Simulation summary

Task: estimate the r2SCAN result for AgCu3Zn4 (space group P4/mmm) (+0.75% strain applied along the [001] axis).
Answer: density of electronic states g(E) within roughly 0.2 eV on either side of the Fermi level 0.238 states/eV per atom

Task: estimate the HSE06 result for Re3Ir (space group Pm-3m) (in the unit cell of Mn3Ir).
Answer: density of electronic states g(E) within roughly 0.2 eV on either side of the Fermi level 0.581 states/eV per atom and average vF 6.860 10⁵ m/s

Task: estimate the PBEsol+U result for Ba2UCoO6 (space group Fm-3m) (remark: doubtful).
Answer: density of electronic states g(E) within roughly 0.2 eV on either side of the Fermi level 0.568 states/eV per atom and degree of spin polarisation around EF -99.97 %

Q: What does HSE06 give for Pb (space group Pm-3n) (remark: doubtful: the k-mesh, or the interpolation on it, may be too coarse)?
A: The density of electronic states g(E) within roughly 0.2 eV on either side of the Fermi level is 0.551 states/eV per atom.

Q: What does PBEsol give for Co2FePtNi2 (space group P4mm)?
A: The density of electronic states g(E) within roughly 0.2 eV on either side of the Fermi level is 1.236 states/eV per atom, the degree of spin polarisation around EF is -71.82 % and the maximum spin magnetic moment on a single atom is 2.668 Bohr magnetons.

Task: estimate the MN15-L result for 1T-ZrTe2 (+1.6% strain applied along the [1-100] axis).
Answer: density of electronic states g(E) within roughly 0.2 eV on either side of the Fermi level 0.242 states/eV per atom and average vF 3.909 10⁵ m/s

Task: estimate the LDA result for DyCu2Si2 (space group I4/mmm) (remark: doubtful: the cells may be in different spin or electronic states, so their differences needn't come from the stated change).
Answer: density of electronic states g(E) within roughly 0.2 eV on either side of the Fermi level 3.336 states/eV per atom and degree of spin polarisation around EF -92.24 %

Q: What does LDA give for Nb5Pd2 (space group I4/mmm)?
A: The density of electronic states g(E) within roughly 0.2 eV on either side of the Fermi level is 0.918 states/eV per atom.

Task: estimate the PBEsol result for Sc2FeAlC (space group P4/mmm) (at a pressure of 3 GPa).
Answer: density of electronic states g(E) within roughly 0.2 eV on either side of the Fermi level 0.545 states/eV per atom

Task: estimate the PBEsol result for NbRh5 (space group Cmmm) (under biaxial strain of -2.4% in the (010) plane, other dimensions fixed).
Answer: density of electronic states g(E) within roughly 0.2 eV on either side of the Fermi level 0.771 states/eV per atom, strain energy per atom 36.09 meV/atom and average in-plane normal stress (+ tensile, − compressive) -17.71 GPa

Q: What does MS1 give for Cd3PbS4 (space group Pm-3m)?
A: The density of electronic states g(E) within roughly 0.2 eV on either side of the Fermi level is 0.110 states/eV per atom.

Q: What does EV93 give for MnPd (space group P4/mmm) (remark: not the ground state)?
A: The density of electronic states g(E) within roughly 0.2 eV on either side of the Fermi level is 0.373 states/eV per atom, the average vF is 6.653 10⁵ m/s, the degree of spin polarisation around EF is -30.64 % and the maximum spin magnetic moment on a single atom is 3.945 Bohr magnetons.
As measured, MnPd (CuAuI type, P4/mmm) has an ordered moment of 4.4 μB (for Mn, 298 K, neutron diffraction).